First-principles data

Calculations on ordered ZnGa₁.₅Al₀.₅O₄ (R3̄m, #166) (shear strain of +5.4% between the [11̄00] and [0001] directions) with LDA (remark: doubtful) yield a hole effective mass mh* harmonically averaged over directions of 1.411 m₀.

With r²SCAN, we obtain for ordered SnHgS₁.₅Te₀.₅ (R3m, #160) a hole effective mass mh* harmonically averaged over directions of 0.238 m₀.

Calculations on Y4Li4Se3STe4 (Pm) with r²SCAN+SOC yield a hole effective mass mh* harmonically averaged over directions of 0.507 m₀.

With r²SCAN, we obtain for HfGeO4 (Cmmm) a hole effective mass mh* harmonically averaged over directions of 1.689 m₀.

Calculations on C₃H₅N₃O₈ (Cmc2₁, #36) (under 8 GPa) with rVV10 yield a hole effective mass mh* harmonically averaged over directions of 3.802 m₀.

With rVV10, we obtain for C₁₆H₁₁ClO (P1, #1) (+2.25% uniaxial deformation along [010], cell otherwise fixed) a hole effective mass mh* harmonically averaged over directions of 2.779 m₀, an E_strained − E_unstrained of 0.344 meV atom⁻¹ and an applied uniaxial stress (σ > 0 for tension) of 0.481 GPa.

Calculations on SrAu₂GeS₂Se₂ (P2₁2₁2, #18) with r²SCAN yield a hole effective mass mh* harmonically averaged over directions of 0.660 m₀.

With r²SCAN, we obtain for hexagonal La₂O₃ (P3̄m1, #164) (shear strain of +1.5% between the [11̄00] and [0001] directions) (remark: doubtful) a hole effective mass mh* harmonically averaged over directions of 1.656 m₀.

Calculations on hcp Ar with HSEsol (remark: doubtful) yield a hole effective mass mh* harmonically averaged over directions of 3.695 m₀.

With rVV10, we obtain for C₆H₄FNO (P2₁, #4) (remark: doubtful) a hole effective mass mh* harmonically averaged over directions of 2.289 m₀.

Calculations on Ga₆AlPSb₆ (Imm2, #44) (-3% biaxial strain parallel to (001), zero out-of-plane strain) with r²SCAN+rVV10 yield a hole effective mass mh* harmonically averaged over directions of 0.179 m₀, an E_strained − E_unstrained of 22.59 meV atom⁻¹ and an average in-plane stress (σxx + σyy)/2 (tensile > 0) of -4.758 GPa.

Calculations on CsLiTeBr₄Cl₂ (C2, #5) with vdW-DF-cx (remark: doubtful) yield a hole effective mass mh* harmonically averaged over directions of 5.511 m₀.